Simulation summary

With r2SCAN+rVV10, we obtain for cubic K2LiAlF6 in Fm-3m a calculated minimum direct energy gap of 8.97 eV.
With r2SCAN+rVV10, we obtain for LaAlCrS4 in I4/mcm a calculated minimum direct energy gap of 1.65 eV.
With r2SCANh, we obtain for Ga₂Zn₂BaN₄ in Cm, monoclinic a calculated minimum direct energy gap of 2.39 eV and a volumetric mass density of 6.59 g/cc.
With HSE06, we obtain for InCu₃I₆ in P3̄1m, trigonal a calculated minimum direct energy gap of 0.42 eV.
With HSE06, we obtain for BeRb₂Cs₂P₂ in R3̄m, rhombohedral a calculated minimum direct energy gap of 2.13 eV.
Calculations on WGdSrKO₆ in F4̄3m, cubic with HSE06 yield a calculated minimum direct energy gap of 3.94 eV.
With r2SCAN+D4, we obtain for (SBrF2)(BF4) in Pnma a calculated minimum direct energy gap of 4.73 eV.
With HSE06, we obtain for VTc2O8 in C2/m a calculated minimum direct energy gap of 1.01 eV.
With HSE06, we obtain for Ca₄Tl₂O₅ in P3̄m1, trigonal a calculated minimum direct energy gap of 2.69 eV.
With HSE06, we obtain for MgSiF6 in P312 a calculated minimum direct energy gap of 10.54 eV.
Calculations on RuReCl6 in P-31m with r2SCAN+rVV10 yield a calculated minimum direct energy gap of 0.54 eV.
Calculations on CsAuC₂N₂ in R3̄m, rhombohedral with HSE06 yield a calculated minimum direct energy gap of 5.06 eV.